First-principles data

At the DFT-r2SCAN level, an O atom (bonded to 1 In and 3 Zn at 1.96 to 2.23 Å) in amorphous indium gallium zinc oxide with an atomic ratio of In:Ga:Zn = 1:1:2 (undefected host, quenched structure no. 1) (remark: such values missed their lab check; a learned potential made the glass) shows a quadrupole coupling C_Q of ¹⁷O of -2.57 MHz and a field-gradient asymmetry η of 0.35.
According to scalar-relativistic PBE0, an isolated Si⁰–Pb⁰ atom pair (spin-polarized (unrestricted), lowest state found) (remark: unlike r2SCAN's) has a net number of unpaired spins (0.35 Å apart) of 0.00, a net number of unpaired spins (0.4 Å apart) of 0.00 and a net number of unpaired spins (0.6 Å apart) of 0.00.
At the detailed balance with unit sticking on r2SCAN+rVV10//rev-vdW-DF2 level, Co(iPr-dad)2 adsorbed on Si-terminated CoSi2(111) (iPr-dad: 1,4-diisopropyl-1,4-diazabutadiene) (remark: the same calculation in rev-vdW-DF2 missed its lab check on binding energies) shows a log10 of the desorption rate constant in s⁻¹ (200 °C) of 6.0, a log10 of the desorption rate constant in s⁻¹ (300 °C) of 8.4 and a log10 of the desorption rate constant in s⁻¹ (400 °C) of 10.2.
At the PBEsol ΔSCF on r2SCAN+rVV10 geometries level, a surface Si atom (bonded to H, Si and Ge, and to Br of the adsorbate; level with the adsorbate-free surface's top heavy atom) beside reacted Br2 (split into Br (on Ge) and Br (on Si)) on Si0.5Ge0.5(100)-(2×1) with the dangling bond of every dimer atom saturated by one H (areal coverage of 0.82 per square nanometer) (remark: its lab check passed, but had no case like this; one random arrangement of the alloy; other products may be lower) shows a core-level Si 2p3/2 binding energy (from the vacuum level of the adsorbate-free surface, calibrated to one measured line) of 104.90 eV and a core-level Si 2p3/2 binding-energy shift (relative to the substrate's own line) of 0.82 eV.